Tin diffusion via vacancies in MoP (molybdenum monophosphide) (P6̄m2, No. 187) (on Mo's site, paired with a vacancy of Mo) was studied in optB86b-vdW on r2SCAN geometries (remark: not checked against measurements; a structure wasn't relaxed in its final electronic state; an upper bound; activation energies built on it missed their lab check), where its E_m in the (001) plane equals 3.72 eV, its E_m (3D), upper bound equals 4.33 eV and its highest saddle-point energy for solute jumps, relative to the most stable solute–vacancy pair equals 0.67 eV.
Silicon diffusion via vacancies in Al1 Sc1 (Pm3̄m, No. 221) (starting from Si on Sc's site and a vacancy of Sc, whose lowest pair has Si moved to Al's site) was studied in optB86b-vdW on r2SCAN geometries (remark: not checked against measurements; the whole cell distorts, so it may depend on the cell's size; activation energies built on it missed their lab check), where its migration barrier in all three dimensions equals 1.27 eV and its highest saddle-point energy for solute jumps, relative to the most stable solute–vacancy pair equals 1.42 eV.
Scandium diffusion via vacancies in PtAl₂ (platinum dialuminide) (Fm3̄m, No. 225) (on Al's site, paired with a vacancy of Al) was studied in r²SCAN (remark: not checked against measurements; activation energies built on it missed their lab check), where its migration barrier in all three dimensions equals 1.02 eV and its highest saddle-point energy for solute jumps, relative to the most stable solute–vacancy pair equals 0.45 eV.
Gallium diffusion via vacancies in Ti₂N (dititanium nitride) (P4₂/mnm, No. 136) (on Ti's site, paired with a vacancy of Ti) was studied in optB86b-vdW on r2SCAN geometries (remark: not checked against measurements; activation energies built on it missed their lab check), where its activation energy for migration in the [001] direction equals 2.27 eV, its E_m (3D), upper bound equals 2.38 eV and its highest saddle-point energy for solute jumps, relative to the most stable solute–vacancy pair equals 2.27 eV.
Within r²SCAN, platinum diffusion via vacancies in Nb₂N (niobium subnitride) (P3̄1m, No. 162) (on Nb's site, paired with a vacancy of Nb) (remark: not checked against measurements; activation energies built on it missed their lab check) is found to have an E_m in the (001) plane of 3.12 eV, an E_m (3D), upper bound of 3.14 eV and a highest saddle-point energy for solute jumps, relative to the most stable solute–vacancy pair of 0.81 eV.
Within r²SCAN, lanthanum diffusion via vacancies in Zr (zirconium) (P6₃/mmc, No. 194) (on Zr's site, paired with a vacancy of Zr) (remark: not checked against measurements) is found to have a migration barrier in all three dimensions of 0.93 eV, a highest saddle-point energy for solute jumps, relative to the most stable solute–vacancy pair of 0.93 eV and an impurity–vacancy binding energy (positive if attractive) of 0.48 eV.
Lanthanum diffusion via vacancies in TiC (titanium monocarbide) (Fm3̄m, No. 225) (on Ti's site, paired with a vacancy of Ti) was studied in PBEsol on r2SCAN geometries (remark: not checked against measurements; a lower path may be missing; activation energies built on it missed their lab check), where its migration barrier in all three dimensions equals 5.35 eV.
Ruthenium diffusion via vacancies in RhSi (rhodium monosilicide) (Pnma, No. 62) (on Rh's site, paired with a vacancy of Rh, axes b < a < c) was studied in optB86b-vdW on r2SCAN geometries (remark: not checked against measurements; activation energies built on it missed their lab check), where its activation energy for migration in the [010] direction equals 2.76 eV, its upper bound on the migration barrier within the (001) plane equals 2.91 eV, its E_m (3D), upper bound equals 3.47 eV and its highest saddle-point energy for solute jumps, relative to the most stable solute–vacancy pair equals 2.76 eV.
Within PBEsol, C interstitial transport along the (101) twin in MnP-structured NiSi (remark: not checked against measurements; some host atoms leave their sites in the lowest form) is found to have an energy barrier to migration along [010] of 1.12 eV, an energy barrier to migration along [1̄01] of 1.26 eV, a minimum migration barrier over directions, relative to the bulk value of 0.18 eV and a migration barrier in the easiest direction minus the bulk's, plus the segregation energy of -1.16 eV.
Within rev-vdW-DF2, diffusion of the interstitial H along the coincidence interface of Si-terminated CoSi2(111) with two sheets of graphene (matched at 3:7 surface cells, rotated by 10.9°, graphene strained by 0.1% and 0.1%) (remark: the same calculation in r2SCAN missed its lab check; an idealized interface) is found to have an energy barrier to migration along [1̄01] of 0.55 eV, an energy barrier to migration along [12̄1] of 0.55 eV, a minimum migration barrier over directions, relative to the bulk value of 0.32 eV and a migration barrier in the easiest direction minus the bulk's, plus the segregation energy of -0.96 eV.
Magnesium diffusion via vacancies in RhAl (rhodium aluminide) (Pm3̄m, No. 221) (on Al's site, paired with a vacancy of Al) was studied in RPBE on r2SCAN geometries (remark: not checked against measurements; activation energies built on it missed their lab check), where its migration barrier in all three dimensions equals 1.95 eV and its highest saddle-point energy for solute jumps, relative to the most stable solute–vacancy pair equals 1.95 eV.
Liᵢ migration in NiSi₂ (nickel disilicide) (Fm3̄m, No. 225) was studied in RPBE on r2SCAN geometries (remark: not checked against measurements), where its migration barrier in all three dimensions equals 2.15 eV and its solution energy at the highest saddle point, relative to bulk Li equals 2.63 eV.
diffusion of the W vacancy along the (103)[010] symmetric tilt grain boundary in C11b WSi2 was studied in r²SCAN (remark: not checked against measurements), where its energy barrier to migration along [010] equals 4.52 eV, its energy barrier to migration along [3̄01] equals 7.24 eV, its minimum migration barrier over directions, relative to the bulk value equals -1.88 eV and its migration barrier in the easiest direction minus the bulk's, plus the segregation energy equals -2.79 eV.